First-principles data

DFT-r2SCAN predicts that Co$_{4}$FeSi$_{3}$Th (space group P6$_{3}$/m) has a crystal density of 8.44 g cm⁻³, an energy above the convex hull of competing phases of 164 meV atom⁻¹, a cohesive energy per atom of 5.27 eV per atom and a total DOS at the Fermi energy of 0.48 per eV per atom.
DFT-r2SCAN predicts that Co$_{16}$Si$_{15}$Zn (space group Fm$\bar{3}$m) has a crystal density of 7.05 g cm⁻³, an energy above the convex hull of competing phases of 105 meV atom⁻¹, a cohesive energy per atom of 4.95 eV per atom and a total DOS at the Fermi energy of 0.12 per eV per atom.
DFT-r2SCAN predicts that B$_{8}$La$_{4}$Si$_{2}$Y (space group P4/mbm) has a crystal density of 5.36 g cm⁻³, an energy above the convex hull of competing phases of 34 meV atom⁻¹, a cohesive energy per atom of 5.89 eV per atom and a total DOS at the Fermi energy of 0.36 per eV per atom.
DFT-r2SCAN predicts that ordered Ta$_{1.5}$Nb$_{0.5}$Ru (space group Cmmm) has a crystal density of 14.22 g cm⁻³, an energy above the convex hull of competing phases of -12 meV atom⁻¹, a cohesive energy per atom of 7.51 eV per atom and a total DOS at the Fermi energy of 0.36 per eV per atom.
DFT-r2SCAN gives lutetium dodecaboride (space group Fm$\bar{3}$m) a crystal density of 4.91 g cm⁻³, an energy above the convex hull of competing phases of -28 meV atom⁻¹, a cohesive energy per atom of 6.31 eV per atom and a total DOS at the Fermi energy of 0.07 per eV per atom. Measurements on it find a density of 4.868 g/cm³ (UB12 type, powder, X-ray density).
r2SCAN+rVV10 predicts that SbScZr$_{2}$ (space group Cmcm) has a crystal density of 6.24 g cm⁻³, an energy above the convex hull of competing phases of 2 meV atom⁻¹, a cohesive energy per atom of 5.39 eV per atom and a total DOS at the Fermi energy of 0.87 per eV per atom.
DFT-r2SCAN gives O$_{4}$SnV (space group I4$_{1}$md) a crystal density of 5.90 g cm⁻³, an energy above the convex hull of competing phases of 56 meV atom⁻¹ and a cohesive energy per atom of 5.41 eV per atom.
PBE0 predicts that Ag$_{7}$Au$_{8}$F$_{32}$Li (space group I422) has a crystal density of 6.61 g cm⁻³ and an energy above the convex hull of competing phases of 12 meV atom⁻¹.
DFT-r2SCAN predicts that Zr36B18N18Cl (space group Cm) (no spin) has a crystal density of 6.59 g cm⁻³, a cohesive energy per atom of 6.83 eV per atom and a total DOS at the Fermi energy of 0.292 per eV per atom.
DFT-r2SCAN gives Cr$_{5}$Ga (space group Cmmm) a crystal density of 6.84 g cm⁻³, an energy above the convex hull of competing phases of 18 meV atom⁻¹, a cohesive energy per atom of 3.41 eV per atom and a total DOS at the Fermi energy of 0.04 per eV per atom.
DFT-r2SCAN predicts that Pt$_{6}$TaY (space group P4/mmm) has a crystal density of 18.23 g cm⁻³, an energy above the convex hull of competing phases of 6 meV atom⁻¹, a cohesive energy per atom of 6.67 eV per atom and a total DOS at the Fermi energy of 0.13 per eV per atom.
DFT-r2SCAN predicts that Ga$_{2}$Sc$_{3}$Tc (space group P$\bar{3}$m1) has a crystal density of 5.74 g cm⁻³, an energy above the convex hull of competing phases of -38 meV atom⁻¹, a cohesive energy per atom of 4.63 eV per atom and a total DOS at the Fermi energy of 0.25 per eV per atom.
r2SCAN+rVV10 gives Cd$_{7}$Sb$_{16}$Zr (space group C2) a crystal density of 6.35 g cm⁻³, an energy above the convex hull of competing phases of 121 meV atom⁻¹, a cohesive energy per atom of 2.49 eV per atom and a total DOS at the Fermi energy of 0.14 per eV per atom.
DFT-r2SCAN predicts that Sc2Ni3Ge5 (space group Cmc21) has a crystal density of 6.91 g cm⁻³, an energy above the convex hull of competing phases of 55 meV atom⁻¹, a cohesive energy per atom of 4.66 eV per atom and a total DOS at the Fermi energy of 0.34 per eV per atom.
DFT-r2SCAN predicts that PdSnTb (space group P$\bar{6}$2m) has a crystal density of 9.78 g cm⁻³, an energy above the convex hull of competing phases of -84 meV atom⁻¹ and a total DOS at the Fermi energy of 0.32 per eV per atom.
DFT-HSE06 predicts that CrLiMg$_{6}$O$_{8}$ (space group P4/mmm) has a crystal density of 3.78 g cm⁻³ and an energy above the convex hull of competing phases of 52 meV atom⁻¹.
DFT-r2SCAN gives AuC$_{16}$Ta$_{8}$Tm$_{7}$ (space group P$\bar{1}$) a crystal density of 12.35 g cm⁻³, an energy above the convex hull of competing phases of 169 meV atom⁻¹ and a total DOS at the Fermi energy of 0.21 per eV per atom.
r2SCAN+rVV10 gives BaSr4O5 (space group R-3m) a crystal density of 5.32 g cm⁻³, an energy above the convex hull of competing phases of 14 meV atom⁻¹ and a cohesive energy per atom of 5.41 eV per atom.
DFT-HSE06 predicts that CaZn7O8 (space group P3m1) has a crystal density of 5.19 g cm⁻³ and an energy above the convex hull of competing phases of 35 meV atom⁻¹.
r2SCAN0 gives Ba$_{16}$O$_{15}$Te (space group Im$\bar{3}$m) a crystal density of 5.93 g cm⁻³ and an energy above the convex hull of competing phases of 111 meV atom⁻¹.
DFT-r2SCAN predicts that Pd6CuTe (space group C2/m) has a crystal density of 11.21 g cm⁻³, an energy above the convex hull of competing phases of 31 meV atom⁻¹, a cohesive energy per atom of 4.00 eV per atom and a total DOS at the Fermi energy of 0.42 per eV per atom.
r2SCAN+rVV10 gives ordered SnTe$_{0.25}$S$_{0.75}$ (space group Pmn2$_{1}$) a crystal density of 5.16 g cm⁻³, an energy above the convex hull of competing phases of 88 meV atom⁻¹ and a cohesive energy per atom of 3.54 eV per atom.
DFT-r2SCAN predicts that SeSi$_{2}$ (space group P2/c) has a crystal density of 3.26 g cm⁻³, an energy above the convex hull of competing phases of 117 meV atom⁻¹ and a cohesive energy per atom of 4.10 eV per atom.
r2SCAN+rVV10 gives Se$_{6}$Ta$_{2}$V (space group C2/m) a crystal density of 7.14 g cm⁻³, an energy above the convex hull of competing phases of -9 meV atom⁻¹, a cohesive energy per atom of 5.14 eV per atom and a total DOS at the Fermi energy of 0.21 per eV per atom.